First-principles data

According to PET-MAD-S 1.6 (machine-learned potential), Si4C3Ge (Pmm2) (+2% biaxial strain in the (001) plane) has a lowest Γ-point phonon frequency excluding acoustic modes (imaginary reported as negative) of 164.1 cm⁻¹.
According to r²SCAN, W2CoIrNi2Si6 (Fmm2) has a density of states N(E) averaged over approximately EF ± 0.4 eV of 0.590 states/eV per atom, a highest Γ-point phonon frequency of the simulation cell of 388.8 cm⁻¹ and a ΔH_mix relative to WCoNiSi3 (Pmm2) and WIrNiSi3 (Pmm2) of 2.652 meV atom⁻¹.
At the GGA-PBEsol level, the Ca-Mg-Zn-Al compound CaMgZn2Al (I-4m2) ((001)-plane biaxial strain: +1.5%, cell clamped out of plane) shows a lowest Γ-point phonon frequency excluding acoustic modes (imaginary reported as negative) of 98.73 cm⁻¹.
According to PBEsol+DMFT, Ti6N2O (P-31m) has a maximum long-time d-shell magnetic moment in the paramagnetic phase of 0.082 Bohr magnetons, a maximum instantaneous local moment of a d shell of 1.549 Bohr magnetons and a quasiparticle mass enhancement factor m*/mb of 1.189.